Calculated properties

At the transition-state theory on optB88-vdW//r2SCAN+rVV10 level, (cyclopentadienyl)tris(dimethylamido)hafnium adsorbed on a full inhibitor layer of octylphosphonic acid (bound by OctPO3H2 + OH* → PC8H17O3* + H* + H2O; 5.0 per nm²), less one molecule per cell, on amorphous HfO₂ with 6.7 OH/nm² (at a gas pressure of 10 Pa, in a 1.19 nm² simulation cell) (remark: not checked against measurements; one patch of a glass that a learned potential made; the reference layer relaxed to a lower form; with estimated vibrations) shows a base-10 logarithm of the equilibrium fractional coverage of the intact adsorbate at 250 °C, without reactions of -5.5.